Simulation summary

orthorhombic V2AuS4 [Imm2], neutral Au on the S site (Au_S) (3-fold site), simulation box of 35 atoms by r2SCAN => average outward relaxation of the first-neighbor shell around the defect 0.070 Å, max. displacement of host atoms 0.092 Å
Ba3CaTe4 [P2/c], neutral Ba vacancy (site 2 of 3), 32-atom cell by r2SCAN => average outward relaxation of the first-neighbor shell around the defect 0.100 Å, max. displacement of host atoms 0.184 Å
zeta-V2O5, neutral missing O atom (Va_O) (site 7 of 8), simulation box of 42 atoms by r2SCAN => average outward relaxation of the first-neighbor shell around the defect 0.727 Å, max. displacement of host atoms 0.734 Å
tetragonal Ti2WIn [P4/mmm], neutral W on the In site (WIn), simulation box of 32 atoms by r2SCAN => average outward relaxation of the first-neighbor shell around the defect -0.054 Å, max. displacement of host atoms 0.095 Å
orthorhombic ZrNbMo [Imma], neutral Mo on the Zr site (MoZr), simulation box of 36 atoms by r2SCAN => average outward relaxation of the first-neighbor shell around the defect -0.029 Å, max. displacement of host atoms 0.040 Å
orthorhombic CsLa2CuSe4 [Cmcm], neutral missing Cs atom (VCs), simulation box of 32 atoms by r2SCAN => average outward relaxation of the first-neighbor shell around the defect 0.030 Å, max. displacement of host atoms 0.154 Å
orthorhombic Sr3LaTaAl3O12 [Amm2], neutral missing Al atom (VAl) (site 2 of 2), simulation box of 40 atoms by r2SCAN => average outward relaxation of the first-neighbor shell around the defect 0.134 Å, max. displacement of host atoms 0.202 Å
monoclinic Ta6W5Al [C2/m], neutral missing Ta atom (VTa) (next to 2 Al, 6 Ta and 6 W), simulation box of 24 atoms by r2SCAN => average outward relaxation of the first-neighbor shell around the defect -0.040 Å, max. displacement of host atoms 0.184 Å
tetragonal ScZn2Ga [P4/mmm], neutral Sc on the Zn site (ScZn), simulation box of 32 atoms by r2SCAN => average outward relaxation of the first-neighbor shell around the defect 0.073 Å, max. displacement of host atoms 0.110 Å
cubic K4Ta3BiO12 [Im-3m], neutral missing O atom (VO) (next to 1 Bi and 1 Ta), simulation box of 40 atoms by r2SCAN => average outward relaxation of the first-neighbor shell around the defect -0.052 Å, max. displacement of host atoms 0.366 Å
GaBAs2 [I-42d], neutral As vacancy, 64-atom cell by r2SCAN (remark: doubtful: the result may have an error that comes from the set-up or the analysis) => average outward relaxation of the first-neighbor shell around the defect 0.401 Å
VB3 [R-3m], neutral V vacancy, 32-atom cell by r2SCAN => average outward relaxation of the first-neighbor shell around the defect -0.004 Å, max. displacement of host atoms 0.055 Å
cubic Fe14CoPt [Pm-3m], neutral missing Fe atom (VFe) (site 1 of 3), simulation box of 32 atoms by r2SCAN => average outward relaxation of the first-neighbor shell around the defect -0.092 Å, max. displacement of host atoms 0.092 Å
cubic Ni2B [Fm-3m], neutral missing B atom (VB), simulation box of 24 atoms by r2SCAN => average outward relaxation of the first-neighbor shell around the defect 0.019 Å, max. displacement of host atoms 0.066 Å
rhombohedral CsICl6 [R-3m], neutral missing Cs atom (VCs), simulation box of 32 atoms by r2SCAN => average outward relaxation of the first-neighbor shell around the defect -0.034 Å, max. displacement of host atoms 0.130 Å
monoclinic Au4Cu3In [C2/m], neutral missing Cu atom (VCu) (next to 8 Au and 4 Cu), simulation box of 32 atoms by r2SCAN => average outward relaxation of the first-neighbor shell around the defect -0.040 Å, max. displacement of host atoms 0.126 Å
V4C3 [Cmmm], neutral C vacancy (site 2 of 2), 28-atom cell by r2SCAN => average outward relaxation of the first-neighbor shell around the defect 0.065 Å, max. displacement of host atoms 0.075 Å
orthorhombic InPb2I5 [Fmmm], neutral missing Pb atom (VPb) (site 2 of 2), simulation box of 32 atoms by r2SCAN => average outward relaxation of the first-neighbor shell around the defect -0.006 Å, max. displacement of host atoms 0.836 Å
Hf2MnPd9 [P4/mmm], neutral Pd vacancy (site 2 of 4), 24-atom cell by r2SCAN => average outward relaxation of the first-neighbor shell around the defect -0.024 Å, max. displacement of host atoms 0.058 Å
tetragonal Zr2PtNi3Si4 [P-4m2], neutral missing Zr atom (VZr), simulation box of 40 atoms by r2SCAN => average outward relaxation of the first-neighbor shell around the defect -0.007 Å, max. displacement of host atoms 0.061 Å
ZrRh6Ge4 [P-6m2], neutral Ge vacancy (9-fold site), 33-atom cell by r2SCAN => average outward relaxation of the first-neighbor shell around the defect -0.098 Å, max. displacement of host atoms 0.209 Å
double perovskite LiLa2RuO6, neutral Li on the La site (LiLa), simulation box of 40 atoms by r2SCAN (remark: not the ground state) => average outward relaxation of the first-neighbor shell around the defect 0.051 Å, max. displacement of host atoms 0.211 Å
Ga8P3As3Sb2 [Amm2], neutral As vacancy (site 1 of 2), 32-atom cell by r2SCAN => average outward relaxation of the first-neighbor shell around the defect -0.216 Å, max. displacement of host atoms 1.056 Å
rhombohedral Ca3Ag2Al7 [R-3m], neutral missing Ca atom (VCa) (20-fold site), simulation box of 48 atoms by r2SCAN => average outward relaxation of the first-neighbor shell around the defect -0.032 Å, max. displacement of host atoms 0.127 Å